Calculated properties

| Formula | System | Method | Wiberg index of the zinc–carboxyl oxygen bond | Smallest WBI between Zn and a coordinated water molecule | Maximum zinc–water bond order (Wiberg) |
|---|---|---|---|---|---|
| [Zn(C₂H₃O₂)₃(H₂O)₃]⁻ in aqueous solution | octahedral, singlet, ligand bound by 3 carboxyl O; ligand, in any protonation state: acetate | ωB97M-V/SMD//B3LYP-D4 with no outer waters | 0.13 | 0.09 | 0.10 |